formula & symmetry & method & lattice parameter a [angstrom] & c-axis lattice parameter [angstrom] & mass per unit volume [g/cm^3] & nearest-neighbor distance averaged over all atoms [angstrom] \\
\hline
Co2PtNiP2 & P-62m & GGA-PBE & 6.146 & 6.602 & 10.00 & 2.269 \\